Simulation summary

gamma-titanium aluminide, -2.4% uniaxial strain along [110] | DFT (PBEsol) | volume per atom 15.7 Å³/atom